SnGeO$_4$ in I$\bar{4}$m2, (001) biaxial strain, ε = +1% by SCAN+rVV10 -> E(ε) − E(0) 1.521 meV per atom, mean in-plane stress σ$_∥$ (positive = tensile) 2.687 GPa
BaCa$_3$Ge$_8$ in R32, -3% strain applied along the [0001] axis by PET-MAD-S 1.6 (machine-learned potential) -> E(ε) − E(0) 4.662 meV per atom, uniaxial stress (+ tensile, − compressive) -2.063 GPa
MgCd$_3$Zn$_2$Se$_6$ in P3m1, (11$\bar{2}$0) biaxial strain, ε = +0.8% by PET-OMat-S (machine-learned potential) -> E(ε) − E(0) 0.822 meV per atom, mean in-plane stress σ$_∥$ (positive = tensile) 0.607 GPa
Cs$_2$ZnF$_5$ in P4/mmm, (001) biaxial strain, ε = -2% by MACE-MPA-0 (machine-learned potential) -> E(ε) − E(0) 1.727 meV per atom, mean in-plane stress σ$_∥$ (positive = tensile) -0.526 GPa
K2PbSTe in P21/m, +3.6% shear strain between [100] and [010] by GGA-PBEsol -> E(ε) − E(0) 0.520 meV per atom, σ$_{shear}$ 0.122 GPa
Ir$_5$Pt in Cmmm, (001) biaxial strain, ε = -1% by PET-MAD-S 1.6 (machine-learned potential) -> E(ε) − E(0) 4.704 meV per atom, mean in-plane stress σ$_∥$ (positive = tensile) -5.309 GPa
KNaTiF6 in P312, +3% biaxial strain in the (10-10) plane by DFT-LDA -> E(ε) − E(0) 2.949 meV per atom, mean in-plane stress σ$_∥$ (positive = tensile) 1.041 GPa
Cd2Sc3InO8 in R-3m, -3.6% biaxial strain in the (0001) plane, other dimensions held by r2SCAN+D3(BJ) -> E(ε) − E(0) 41.21 meV per atom, mean in-plane stress σ$_∥$ (positive = tensile) -15.01 GPa
MgY$_2$F$_8$ in C2/m, +3% strain applied along the [010] axis by r²SCAN -> E(ε) − E(0) 6.664 meV per atom, uniaxial stress (+ tensile, − compressive) 5.438 GPa
Pb$_5$SnS$_2$Te$_4$ in Pm, (100) biaxial strain, ε = -1.2% by r2SCAN+rVV10 -> E(ε) − E(0) 1.720 meV per atom, mean in-plane stress σ$_∥$ (positive = tensile) -0.700 GPa
inverse Heusler Fe$_2$CoSi in F$\bar{4}$3m, (001) biaxial strain, ε = -0.75% by PET-OMat-S (machine-learned potential) -> E(ε) − E(0) 1.034 meV per atom, mean in-plane stress σ$_∥$ (positive = tensile) -2.012 GPa
AlN in Fm$\bar{3}$m, (111) biaxial strain, ε$_∥$ = -1.5%, ε$_⊥$ = 0 by r²SCAN -> E(ε) − E(0) 9.663 meV per atom, mean in-plane stress σ$_∥$ (positive = tensile) -12.57 GPa
AuAgCl$_6$ in P312, under +3.38% shear between [0001] and [1$\bar{1}$00] by SCAN+rVV10 -> E(ε) − E(0) 0.866 meV per atom, σ$_{shear}$ 0.344 GPa
MgO, (110) biaxial strain, ε$_∥$ = +3.6%, ε$_⊥$ = 0 by DFT-LDA -> E(ε) − E(0) 28.95 meV per atom, mean in-plane stress σ$_∥$ (positive = tensile) 13.68 GPa
SrCu2SiS3Se in P1, +0.8% biaxial strain in the (001) plane by GGA-PBEsol -> E(ε) − E(0) 1.062 meV per atom, mean in-plane stress σ$_∥$ (positive = tensile) 1.036 GPa
NaLi$_2$MoF$_6$ in R$\bar{3}$, uniaxially strained by +3% along [0001], zero transverse strain by MACE-MPA-0 (machine-learned potential) -> E(ε) − E(0) 3.880 meV per atom, uniaxial stress (+ tensile, − compressive) 3.193 GPa